Calculated properties

## Cd3SSeTe (Pm)
HSE06 results
a-axis lattice constant: 7.575 Å
unit cell dimension b: 4.384 Å
cell length c: 10.73 Å

## Ta2NbVN4 (P-6m2), C substituting for N (next to 3 Ta and 3 V), 1 in 16
PBEsol results
computed HOMO-LUMO energy gap ΔE<sub>HL</sub>: 0.000 eV

## monoclinic ordered PbS<sub>0.375</sub>Se<sub>0.375</sub>Te<sub>0.25</sub> (Pm), neutral F interstitial, 32-atom host supercell, chemical potentials taken from the elemental phases
HSE06 results
remark: doubtful: it includes the strain energy of another functional's geometry
defect formation energy: -1.69 eV

## rhombohedral Rb<sub>5</sub>AgSb<sub>2</sub> (R-3m), neutral Ag vacancy, supercell of 32 atoms
r2SCAN results
average nearest-neighbor outward relaxation at the defect site: -0.126 Å
maximum host-atom displacement: 0.126 Å

## rhombohedral CdGaSbSe (R3m), substitutional Te on the Sb site, 1 out of 13
SOGGA11 results
remark: doubtful
energy of substitution: -0.07 eV

## orthorhombic HfW<sub>2</sub>RuO<sub>8</sub> (010) surface (Cmm2), film thickness 6.9 Å
PBEsol results
surface energy γ: 1.18 J/m^2

## hexagonal BaNbO<sub>3</sub> (P6<sub>3</sub>/mmc)
M08-SO results
remark: doubtful
computed largest gap near E<sub>F</sub>: 3.526 eV

## tetragonal Ba<sub>2</sub>CaRuO<sub>6</sub> (I4/m), substitutional S on the O site (site 2 of 2), 1 out of 18
r2SCAN results
remark: not the ground state
electronic DOS in a window of about ±0.4 eV centered on the Fermi energy: 0.327 states/eV per atom
degree of spin polarisation around E<sub>F</sub>: 88.10 %
total spin magnetic moment of the cell: 6 Bohr magnetons
max. atomic spin moment m<sub>s</sub>: 1.270 Bohr magnetons

## tetragonal double perovskite Cs<sub>2</sub>AgAuCl<sub>6</sub>
B3LYP results
computed largest gap near E<sub>F</sub>: 1.988 eV
computed HOMO-LUMO energy gap ΔE<sub>HL</sub>: 1.605 eV

## tetragonal CaNiAsN (P4/nmm), substitutional Ba on the Ca site, 1 out of 8
HSE06 results
electronic DOS in a window of about ±0.4 eV centered on the Fermi energy: 0.302 states/eV per atom

## orthorhombic potassium metaniobate (Amm2), substitutional S on the O site (5-fold site), 8.33% S-doped
PBEsol results
remark: doubtful: the cells may differ in a second way, such as a distortion that only some of them made, so their differences needn't come from the stated change
computed largest gap near E<sub>F</sub>: 1.713 eV
computed HOMO-LUMO energy gap ΔE<sub>HL</sub>: 1.713 eV

## monoclinic Cs<sub>4</sub>PbGe<sub>3</sub>Sb<sub>4</sub> (Cm)
PET-MAD-S 1.6+D3(BJ) (machine-learned potential) results
bulk modulus K: 23 GPa

## hexagonal Ti<sub>6</sub>CuGa<sub>2</sub> (P-62m), neutral Ga vacancy, 27-atom host supercell, chemical potentials taken from the elemental phases
PET-OMat-S (machine-learned potential) results
defect formation energy: 2.66 eV

## monoclinic Mg<sub>2</sub>PdAu<sub>8</sub> (C2/m)
EAM (force field) results
atomic volume: 17.3 A^3/atom

## Ti4ZnN2 (Cmcm), neutral O interstitial, 42-atom cell, from the pure elements
r2SCAN results
defect formation energy: -3.16 eV

## rhombohedral Pt<sub>3</sub>AuAs<sub>8</sub> (R-3)
r2SCAN results
electronic DOS in a window of about ±0.4 eV centered on the Fermi energy: 0.291 states/eV per atom